DFT results

Calculations on calcium thiosilicate (Ca2SiS4) [Pnma] with r²SCANh yield a formation energy per atom of -1.80 eV/atom.
With r²SCAN+rVV10, we obtain for MgCrSb [P4/nmm] a maximum local magnetic moment of 3.59 Bohr magnetons, a saturation magnetization of 0.00 T, a magnitude of the spin polarization at the Fermi level of 0.0 % and a FM stabilisation energy against the most favourable competing order of -329.9 meV per magnetic atom.
As measured, GdSF (P4/nmm) has a density of 6.85 g/cm³ (tetragonal PbFCl type, X-ray density). With r²SCAN, we obtain for gadolinium fluorosulfide (GdSF) [P4/nmm] a density ρ of 6.86 g/cm^3, an energy above the convex hull of competing phases of -38 meV atom⁻¹ and a cohesive energy (E_coh) of 5.93 eV/atom.
Calculations on K3Ag [Fm-3m] with r²SCAN yield a volume per atom of 44.4 A^3/atom.
With r²SCAN, we obtain for KU2Se6 [Immm] (remark: the magnetic order is undecided) a net magnetization of 0.46 Bohr magnetons per atom.
With r²SCAN, we obtain for TlNbSe2 [P-6m2] a volume per atom of 23.1 A^3/atom.
Calculations on Co3CrI8 [C2/c] with r²SCAN+U+rVV10 yield a formation energy per atom of -0.34 eV/atom.
As measured, UCoGa5 (P4/mmm) has a density of 8.88 g/cm³ (HoGa5Co type, single crystal, X-ray density, X-ray diffraction). With GGA-PBE, we obtain for UCoGa5 [P4/mmm] a density ρ of 8.90 g/cm^3, an energy above the convex hull of competing phases of -54 meV atom⁻¹, a cohesive energy (E_coh) of 3.81 eV/atom and a Fermi-level density of states of 0.50 per eV per atom.